CsLiTe2Zn in No. 119 by HLE17 => directional harmonic mean hole mass ⟨1/m_h*⟩⁻¹ 0.684 m0
CoCu8Ni in No. 10 by PBEsol+SOC => mean density of states in a window of roughly ±0.2 eV centred on E_F 0.608 states/eV per atom, maximum local spin moment 1.526 μB, maximum absolute m_orb over all atomic sites 0.106 μB
RbKSe5 in Cm by GGA-PBEsol => bulk modulus B_0 20 GPa
S5SeSn3 in No. 156 by HSE06+D3(BJ) => calculated lowest direct band-gap energy E_dir 0.766 eV
IrZn3 in No. 139 by GGA-PBEsol (remark: without LO-TO splitting) => highest Γ-point phonon frequency 209 cm⁻¹
Sr3CaS3O in Amm2 by HSE => calculated band gap E_g 3.69 eV
Al2Ni4ScZr in No. 187 by HSE => mean atomic volume 14.4 Å3/atom
AlCuNiZr in No. 216, -0.75% (001) biaxial strain by rev-vdW-DF2 => mean density of states in a window of roughly ±0.2 eV centred on E_F 0.449 states/eV per atom, average Fermi velocity 3.735 10⁵ m/s, strain-induced change in total energy 0.746 meV/atom, half-trace of the in-plane stress tensor (compression negative) -1.141 GPa